DFT results

Compound & Space group & Case & Functional & Remark & Result \\
\hline
Mg5Y & R32 & - & r2SCAN meta-GGA & doubtful: it includes the strain energy of another functional's geometry & formation energy per atom 0.02 eV atom⁻¹ \\
V5Pd & C2/m & - & SevenNet-0 (machine-learned potential) & - & formation energy per atom -0.10 eV atom⁻¹ \\
ThOHCl & R-3m & - & MACE-MPA-0+D3(BJ) (machine-learned potential) & - & formation energy per atom -2.53 eV atom⁻¹ \\
Hg2Zn4S2Te3Se & Cm & - & optPBE-vdW & doubtful: it includes the strain energy of another functional's geometry & energy relative to the composition-weighted average of HgZn2SSe2 and HgZn2STe2 in their P3m1 forms 1.824 meV per atom \\
Pd4BiAs3(010) surface & Imm2 & 12.0 Å slab & TM & - & work function φ 5.01 eV \\
TaN & P-62m & Cr substituting for Ta (6-fold site), 5.56% Cr & TASK & doubtful: the cells may differ in a second way, such as a distortion that only some of them made, so their differences needn't come from the stated change & density of states within about 0.4 eV of the Fermi energy 0.142 states/eV per atom; electron spin polarization in an energy window around E_F 39.84 %; net spin magnetic moment per cell 2.439 μ_B; largest atomic spin magnetic moment 3.055 μ_B \\
ordered PdSi0.5Ge0.5Se3 & Cm & - & SCAN & - & electron band mass 0.36 m_e \\
BaPbAl4S8 & P422 & - & r2SCAN0 & doubtful: it includes the strain energy of another functional's geometry & energy relative to the composition-weighted average of BaAl2S4 and PbAl2S4 in their P4/nbm forms 4.782 meV per atom \\
Fe4Pt3Pd2(001) surface & C2/m & 7.7 Å slab & r2SCAN+SOC & - & surface energy γ 2.05 J m-2 \\
Pd5AuCu8 & Amm2 & - & r2SCAN meta-GGA & - & average nearest-neighbor distance around Pd (CN = 13) 2.751 angstrom \\
TaMoS3Te & P2/m & 2D slab, 2-layer-thick film & DFT-LDA & - & density of states within about 0.2 eV of the Fermi energy 0.538 states/eV per atom \\
In5Ga2Sn4 & C2/m & lead dopant on a tin site (PbSn) (8-fold site), substitution level 1/12 & r2SCAN+SOC & doubtful: it includes the strain energy of another functional's geometry & substitutional energy -0.09 eV \\